{"formula": "rhombohedral Zn2AsBr (11-20)", "sg": "R3m", "case": "t_film = 4.0 Å", "xc": "HSE06", "calculated band gap [eV]": 3.28}
{"formula": "Zr3Cu2Pd2Si2", "sg": "Amm2", "xc": "PBE", "calculated band gap [eV]": 0.00}